First-principles data

When molybdenum substituting for niobium in cubic BaNbO3 (on 1 of 8 sublattice sites) is calculated with vdW-DF (remark: doubtful), the spin polarisation near the Fermi level is -14.38 % and the net spin moment of the cell is 0.775 μB.